Measurements on InP (F-43m) find a hole mass of 0.4 m_e (averaged). We ran DFT-PBE on zinc-blende InP and found that its hole eff. mass (directional harmonic avg.) is 0.095 mₑ. When N2 Si1 Zn1 (P3m1) (+2% equibiaxial strain in (0001)) is calculated with GW (G0W0 from PBE), the calculated bandgap is 1.7 eV.